Calculated properties

Crystal & Space group & Case & Theory & Remark & Result \\
\hline
In8Te2Se5S & Pm & - & PBEsol+D3(BJ) & doubtful: it includes the strain energy of another functional's geometry & formation energy per atom -0.41 eV/atom \\
CsO & Immm & nitrogen substituting for oxygen (N_O), sublattice concentration 1/16 & PW91 & - & total magnetization of the cell 1 μB; largest local spin magnetic moment μ_spin 0.594 μB \\
GaAl & Pm & cadmium substituting for aluminum (Cd_Al) (next to 8 Al and 4 Ga), sublattice concentration 1/16 & DFT (r2SCAN) & doubtful & average DOS within approximately ±0.4 eV of the Fermi level 0.322 states/eV per atom \\
Al3GaPAs2Sb & Cm & - & MACE-MPA-0 (machine-learned potential) & - & bulk modulus B 71 GPa \\
C40 VSi2 & - & (0001) facet, thickness t = 8.5 Å & DFT (LDA) & doubtful: it includes the strain energy of another functional's geometry & surface energy σ 2.52 J/m^2 \\
NiSn & Pnma & - & DFT (LDA) & - & average DOS within approximately ±0.2 eV of the Fermi level 0.283 states/eV per atom \\
AgGaSeTe & P3m1 & (11-20) facet, thickness t = 7.7 Å & DFT-PBEsol & - & E_vac − E_VBM 5.39 eV \\
Zr2Se3S & Cm & - & PBE+D3(BJ) & - & lattice constant a 13.54 Å; unit-cell edge length b 3.709 Å; length of lattice vector c 6.412 Å; ρ 5.287 g/cc; mean nearest-neighbour distance 2.614 Å; β (conventional cell) 118.3 deg \\